Calculated properties

With LAK on r²SCAN geometries, we obtain for a Ga atom (bonded to 4 O at 1.82 to 1.88 Å) (the lower in coupling of 2 such) in a-Ga-Zn-O (cation ratio Ga:Zn = 2:1) (defect-free, quenched sample 8) (remark: such values missed their lab check; a learned potential made the glass) a quadrupole coupling C_Q of ⁷¹Ga of -18.9 MHz.

Calculations on a Ga atom (bonded to 4 O; 3.64 Å from the defect) at an O vacancy (charge +2; the missing O was bonded to 1 In and 2 Ga; nearest metals Ga at 2.1 Å, Ga at 2.3 Å, In at 3.2 Å, In at 3.4 Å and Ga at 3.5 Å) in a-In–Ga–Zn–O with cation ratio In:Ga:Zn = 1:2:1 with LAK on r²SCAN geometries (remark: such values missed their lab check; a learned potential made the glass; the structure isn't a minimum in HSE06; includes a lasting rearrangement of the glass; the sign means little, as η is near 1) yield a quadrupole coupling C_Q of ⁷¹Ga of 16.3 MHz.

Calculations on a Ga atom (bonded to 4 O; to 5 O without the defect; 2.42 Å from the defect) at an O vacancy holding two H (charge 0; as two H on metals; the missing O was bonded to 3 Ga; nearest metals Ga at 1.6 Å, Ga at 2.1 Å, Ga at 2.4 Å, In at 3.3 Å and Ga at 3.4 Å) in a-In-Ga-O (cation ratio In:Ga = 1:1) with HSE06 on r²SCAN geometries (remark: such values missed their lab check; a learned potential made the glass; includes a lasting rearrangement of the glass) yield a quadrupole coupling C_Q of ⁷¹Ga of 18.8 MHz.

Calculations on a Ga atom (neighbours O at 1.87, 1.88, 1.89 and 2.05 Å; H at 1.74 Å; nearest metal In at 3.02 Å; 1.74 Å from the defect) at an O vacancy holding two H (charge 0; as two H on metals; the missing O was bonded to 1 In and 2 Ga; nearest metals Ga at 2.0 Å, In at 2.0 Å, Ga at 2.4 Å, Ga at 3.0 Å and Ga at 3.2 Å) in amorphous In-Ga oxide (In:Ga = 1:5) with r2SCAN (remark: such values missed their lab check; a learned potential made the glass) yield a quadrupole coupling C_Q of ⁷¹Ga of 17.4 MHz and a field-gradient asymmetry η of 0.43.

With r2SCAN, we obtain for a Ga atom (bonded to 5 O; 3.73 Å from the defect) at an O vacancy with one H 2.5 Å away (charge -1; as H on metal; the missing O was bonded to 2 In, 1 Ga and 1 Zn; the metals nearest to the vacant site are In at 1.8 Å, In at 1.9 Å, Ga at 2.3 Å, Zn at 2.5 Å and Zn at 3.7 Å) in a-In–Ga–Zn–O with cation ratio In:Ga:Zn = 1:3:2 (remark: such values missed their lab check; a learned potential made the glass; metals trap two of the electrons, and in HSE06 such forms are almost never as stable as charge +1) a quadrupole coupling C_Q of ⁷¹Ga of 19.3 MHz and a field-gradient asymmetry η of 0.28.

Calculations on a Ga atom (bonded to 5 O; 3.55 Å from the defect) at an O vacancy holding one H (charge -1; as H on metal; the missing O was bonded to 2 In and 2 Ga; nearest metals In at 1.6 Å, In at 2.1 Å, Ga at 2.2 Å, Ga at 2.3 Å and Zn at 3.4 Å) in amorphous In-Ga-Zn oxide (In:Ga:Zn = 2:3:1) with r2SCAN (remark: such values missed their lab check; a learned potential made the glass; metals trap two of the electrons, and in HSE06 such forms are almost never as stable as charge +1) yield a quadrupole coupling C_Q of ⁷¹Ga of -19.3 MHz and a field-gradient asymmetry η of 0.82.

Calculations on a Ga atom (bonded to 4 O; 2.37 Å from the defect) at interstitial H (charge -1; as a hydroxyl; nearest metals Ga at 2.4 Å, In at 2.6 Å, Ga at 2.7 Å, Ga at 2.8 Å and Ga at 3.1 Å) in a-In-Ga-O (cation ratio In:Ga = 1:2) with r2SCAN (remark: such values missed their lab check; a learned potential made the glass; metals trap two of the electrons, and in HSE06 such forms are almost never as stable as charge +1; includes a lasting rearrangement of the glass) yield a quadrupole coupling C_Q of ⁷¹Ga of -29.0 MHz and a field-gradient asymmetry η of 0.26.

With LAK on r²SCAN geometries, we obtain for a Ga atom (bonded to 5 O at 1.88 to 2.16 Å) in a-In–Ga–Zn–O with cation ratio In:Ga:Zn = 1:4:1 (defect-free, quenched sample 5) (remark: such values missed their lab check; a learned potential made the glass) a quadrupole coupling C_Q of ⁷¹Ga of -16.6 MHz.

With r2SCAN, we obtain for a Ga atom (neighbours O at 1.79, 1.82 and 1.86 Å; H at 1.68 Å; nearest metal Zn at 3.17 Å; 1.68 Å from the defect) at an O vacancy holding one H (charge +1; as H on metal; the missing O was bonded to 1 Ga and 2 Zn; nearest metals Ga at 1.8 Å, Zn at 1.9 Å, Zn at 2.4 Å, Zn at 3.3 Å and Zn at 3.4 Å) in a-Ga-Zn-O (cation ratio Ga:Zn = 1:2) (remark: such values missed their lab check; a learned potential made the glass) a quadrupole coupling C_Q of ⁷¹Ga of -11.5 MHz and a field-gradient asymmetry η of 0.88.

Calculations on a Ga atom (bonded to 5 O; 3.58 Å from the defect) at interstitial H (charge -1; as a hydroxyl; nearest metals In at 2.6 Å, In at 2.6 Å, In at 2.8 Å, In at 2.9 Å and In at 3.3 Å) in a-In-Ga-O (cation ratio In:Ga = 2:1) with HSE06 on r²SCAN geometries (remark: such values missed their lab check; a learned potential made the glass; metals trap two of the electrons, and in HSE06 such forms are almost never as stable as charge +1) yield a quadrupole coupling C_Q of ⁷¹Ga of 24.8 MHz.

Calculations on a Ga atom (with a share of the trapped electrons; neighbours O at 1.88, 1.97, 1.97 and 2.19 Å; nearest metal Ga at 2.41 Å; 3.28 Å from the defect) at interstitial H (charge -1; as a hydroxyl; nearest metals Ga at 2.4 Å, Ga at 2.5 Å, Ga at 2.7 Å, Ga at 3.3 Å and Ga at 3.3 Å) in amorphous Ga2O3 (a-Ga2O3) with LAK on r²SCAN geometries (remark: such values missed their lab check; a learned potential made the glass; metals trap two of the electrons; includes a lasting rearrangement of the glass) yield a quadrupole coupling C_Q of ⁷¹Ga of -28.9 MHz and a field-gradient asymmetry η of 0.36.

Calculations on a Ga atom (bonded to 5 O; 3.22 Å from the defect) at interstitial H (charge -1; as a hydroxyl; nearest metals Zn at 2.3 Å, Ga at 2.3 Å, Ga at 2.4 Å, Ga at 2.7 Å and Ga at 3.0 Å) in amorphous Ga-Zn oxide (Ga:Zn = 5:1) with HSE06 on r²SCAN geometries (remark: such values missed their lab check; a learned potential made the glass; metals trap two of the electrons; includes a lasting rearrangement of the glass) yield a quadrupole coupling C_Q of ⁷¹Ga of -15.2 MHz.

Calculations on a Ga atom (bonded to 4 O; 3.27 Å from the defect) at interstitial H (charge -1; as H on metal; nearest metals In at 1.8 Å, In at 1.9 Å, Zn at 3.0 Å, In at 3.2 Å and Ga at 3.2 Å) in a-In–Ga–Zn–O with cation ratio In:Ga:Zn = 3:2:1 with LAK on r²SCAN geometries (remark: such values missed their lab check; a learned potential made the glass; usually not the lowest form at this charge; includes a lasting rearrangement of the glass) yield a quadrupole coupling C_Q of ⁷¹Ga of 21.3 MHz.

Calculations on a Ga atom (with a share of the trapped electrons; neighbours O at 1.86, 1.89 and 1.94 Å; nearest metal In at 2.69 Å; 1.48 Å from the defect) at an O vacancy with one H 3.2 Å away (charge -1; as H on metal; the missing O was bonded to 1 In, 1 Ga and 2 Zn; the metals nearest to the vacant site are Ga at 1.5 Å, In at 1.9 Å, Zn at 2.2 Å, In at 3.0 Å and In at 3.6 Å) in amorphous In-Ga-Zn oxide (In:Ga:Zn = 2:1:2) with LAK on r²SCAN geometries (remark: such values missed their lab check; a learned potential made the glass; metals trap two of the electrons, and in HSE06 such forms are almost never as stable as charge +1; the sign means little, as η is near 1) yield a quadrupole coupling C_Q of ⁷¹Ga of -16.8 MHz and a field-gradient asymmetry η of 0.83.

With HSE06 on r²SCAN geometries, we obtain for a Ga atom (bonded to 4 O; 3.26 Å from the defect) at an O vacancy with one H 4.3 Å away (charge +1; as H on metal; the missing O was bonded to 2 In and 1 Ga; the metals nearest to the vacant site are Ga at 1.9 Å, In at 2.4 Å, In at 2.9 Å, Zn at 3.3 Å and Zn at 4.0 Å) in amorphous InGaZnO4 of low density (4.75 g/cm³) (remark: such values missed their lab check; a learned potential made the glass) a quadrupole coupling C_Q of ⁷¹Ga of -20.5 MHz.

With HSE06 on r²SCAN geometries, we obtain for a Ga atom (bonded to 5 O; 2.67 Å from the defect) at interstitial H (charge -1; as a hydroxyl; nearest metals In at 2.5 Å, Ga at 2.7 Å, In at 2.8 Å, In at 2.8 Å and In at 3.1 Å) in a-In-Ga-O (cation ratio In:Ga = 3:1) (remark: such values missed their lab check; a learned potential made the glass; metals trap two of the electrons, and in HSE06 such forms are almost never as stable as charge +1) a quadrupole coupling C_Q of ⁷¹Ga of 23.2 MHz.

Calculations on a Ga atom (bonded to 4 O; to 5 O without the defect; 2.49 Å from the defect) at interstitial H (charge -1; as a hydroxyl; nearest metals Ga at 2.5 Å, Ga at 2.5 Å, In at 2.6 Å, In at 2.7 Å and In at 2.8 Å) in a-In–Ga–Zn–O with cation ratio In:Ga:Zn = 4:1:1 with LAK on r²SCAN geometries (remark: such values missed their lab check; a learned potential made the glass; the structure isn't a minimum in HSE06; metals trap two of the electrons, and in HSE06 such forms are almost never as stable as charge +1) yield a quadrupole coupling C_Q of ⁷¹Ga of -24.2 MHz.

With HSE06 on r²SCAN geometries, we obtain for a Ga atom (bonded to 4 O; 3.34 Å from the defect) at an O vacancy (charge +2; the missing O was bonded to 4 Zn; nearest metals Zn at 2.2 Å, Zn at 2.5 Å, Zn at 2.6 Å, Ga at 3.3 Å and Ga at 3.6 Å) in a-In–Ga–Zn–O with cation ratio In:Ga:Zn = 1:1:2 (remark: such values missed their lab check; a learned potential made the glass) a quadrupole coupling C_Q of ⁷¹Ga of 19.3 MHz.

Calculations on a Ga atom (bonded to 3 O and 1 H; to 4 O without the defect; 1.70 Å from the defect) at an O vacancy holding two H (charge +2; as one H on metal and a hydroxyl; the missing O was bonded to 2 Ga and 1 Zn; nearest metals Ga at 1.8 Å, Ga at 1.9 Å, Zn at 2.6 Å, Zn at 3.2 Å and Ga at 3.4 Å) in a-In–Ga–Zn–O with cation ratio In:Ga:Zn = 1:3:6 with HSE06 on r²SCAN geometries (remark: such values missed their lab check; a learned potential made the glass) yield a quadrupole coupling C_Q of ⁷¹Ga of 20.0 MHz.

Calculations on a Ga atom (bonded to 5 O at 1.81 to 2.03 Å) in a-Ga-Zn-O (cation ratio Ga:Zn = 1:1) (defect-free, quenched sample 3) with r²SCAN with semicore states (remark: such values missed their lab check; a learned potential made the glass) yield a quadrupole coupling C_Q of ⁷¹Ga of -19.6 MHz.

With LAK on r²SCAN geometries, we obtain for a Ga atom (bonded to 5 O; 2.85 Å from the defect) at an O vacancy holding two H (charge +2; as one H on metal and a hydroxyl; the missing O was bonded to 2 Ga and 1 Zn; nearest metals Ga at 1.8 Å, Zn at 1.9 Å, Ga at 2.8 Å, Ga at 3.2 Å and In at 3.5 Å) in amorphous In-Ga-Zn oxide (In:Ga:Zn = 10:1:1) (remark: such values missed their lab check; a learned potential made the glass) a quadrupole coupling C_Q of ⁷¹Ga of 23.8 MHz.

Calculations on a Ga atom (neighbours O at 1.86, 1.92 and 2.05 Å; H at 1.71 Å; nearest metal Ga at 2.58 Å; 1.43 Å from the defect) at an O vacancy holding one H (charge -1; as H on metal; the missing O was bonded to 2 Ga and 1 Zn; nearest metals Ga at 1.4 Å, Ga at 1.6 Å, Zn at 1.7 Å, Zn at 3.2 Å and Zn at 3.3 Å) in amorphous Ga-Zn oxide (Ga:Zn = 1:5) with LAK on r²SCAN geometries (remark: such values missed their lab check; a learned potential made the glass; it may ionize in a larger cell; metals trap two of the electrons, and in HSE06 such forms are almost never as stable as charge +1) yield a quadrupole coupling C_Q of ⁷¹Ga of 9.9 MHz and a field-gradient asymmetry η of 0.65.

With r2SCAN, we obtain for a Ga atom (bonded to 4 O; 2.71 Å from the defect) at interstitial H (charge -1; as H on metal; nearest metals In at 1.9 Å, In at 2.5 Å, In at 2.5 Å, Zn at 2.5 Å and Ga at 2.7 Å) in a-In–Ga–Zn–O with cation ratio In:Ga:Zn = 2:1:3 (remark: such values missed their lab check; a learned potential made the glass; usually not the lowest form at this charge) a quadrupole coupling C_Q of ⁷¹Ga of 17.0 MHz and a field-gradient asymmetry η of 0.73.